Calculated properties

Q: What does AM05 give for AlPO4 in #82 (under uniaxial strain of +2.4% in the [110] direction)?
A: The average electron effective mass is 1.44 m0.

Task: estimate the DFT (PBEsol) result for AgInPI in R3m (on the lattice of NaInPI).
Answer: N(E) within ~0.2 eV of EF 0.269 states/eV per atom and mean magnitude of the group velocity on the Fermi surface 5.579 10⁵ m/s

Task: estimate the DFT (PBEsol) result for SnPb2Si3Ge6 in P31m (-1.6% biaxial strain in the (0001) plane).
Answer: lowest zone-center optical phonon frequency (negative if imaginary) 35.64 cm⁻¹

Task: estimate the RPBE+D3 result for AlBNP in #187 (under uniaxial strain of +2% in the [11-20] direction).
Answer: total energy per atom referenced to zero strain 6.398 meV atom⁻¹ and tension-positive uniaxial stress 7.130 GPa